Simulation summary

Ba1 O3 Zn2 (Immm, #71) was studied in HISS, where its theoretical bandgap energy E_g from HISS equals 3.98 eV and its theoretical HISS minimum direct gap minus fundamental gap equals 0.62 eV.
Within HISS, As8 F48 In7 Tl1 (R-3, #148) is found to have a theoretical bandgap energy E_g from HISS of 5.15 eV.
Within HISS, Al2 S2 Se2 Zn1 (C2, #5) is found to have a theoretical bandgap energy E_g from HISS of 3.96 eV and a theoretical HISS minimum direct gap minus fundamental gap of 0.10 eV.
Hg3BeSe4 (I-42m) was studied in HISS, where its theoretical bandgap energy E_g from HISS equals 1.14 eV and its theoretical HISS minimum direct gap minus fundamental gap equals 0.00 eV.